First-principles data

Calculations on Ti3GeC2 (P63/mmc) with r2SCAN yield a lattice constant a of 3.091 Å and a lattice constant c of 17.792 Å. Experiment gives Ti3GeC2 (P63/mmc) a = 3.07, c = 17.76 Å.